[rev-vdW-DF2] rhombohedral PtSe2 (platinum(IV) selenide) [R-3m, no. 166], freestanding sheet, number of layers: 1: ionization potential = 5.85 eV
[GGA-PBEsol] orthorhombic InN4Sc2Y(110) surface [Imma, no. 74], 6.9 Å thick film: ionization potential = 3.81 eV
[r2SCAN meta-GGA] monoclinic BiCaClS2(100) surface [C2/m, no. 12], 19.7 Å thick film: ionization potential = 5.55 eV
[HSE06 hybrid DFT] Y3ScC2Se2 [P3m1], (11-20) surface, 3.7 Å film: ionization potential = 4.00 eV
[mBEEF] monoclinic Br6Ge2Pb [C2/m, no. 12], freestanding sheet, 3 ML: ionization potential = 7.03 eV
[r2SCAN meta-GGA] Sr2InNbO6 [P21/c], (010) surface, 8.6 Å film: ionization potential = 5.92 eV
[rVV10] PoSbBr [P3m1], sheet, 1 layer (remark: doubtful): ionization potential = 6.52 eV
[GGA-PBEsol] monoclinic AsBi3Te3(010) surface [P21/m, no. 11], 8.6 Å thick film: ionization potential = 4.67 eV
[r2SCAN meta-GGA] rhombohedral F6KU(11-20) surface [R-3, no. 148], 3.8 Å thick film: ionization potential = 6.74 eV
[LAK] rhombohedral Rb4SSe(11-20) surface [R-3m, no. 166], 11.0 Å thick film: ionization potential = 3.45 eV
[r2SCAN meta-GGA] orthorhombic NaHF2 (sodium hydrogen fluoride) [Pnnm, no. 58], (001) surface plane, 6.9 Å thick film: ionization potential = 8.68 eV
[HSEsol] LiGdO2 [Pnma], (100) surface, 11.3 Å film: ionization potential = 6.71 eV
[r2SCAN meta-GGA] orthorhombic BaS3Sn(010) surface [Pnma, no. 62], 7.9 Å thick film: ionization potential = 5.63 eV
[GGA-PBEsol] monoclinic MnO4Ti(001) surface [P2/c, no. 13], 7.3 Å thick film (remark: not the ground state): ionization potential = 6.10 eV
[HSE06 hybrid DFT] BaCa3Se4 [P4/mmm], (110) surface, 12.2 Å film: ionization potential = 4.90 eV
[HSE06 hybrid DFT] orthorhombic BrO4Tl(001) surface [Pnma, no. 62], 11.4 Å thick film: ionization potential = 8.36 eV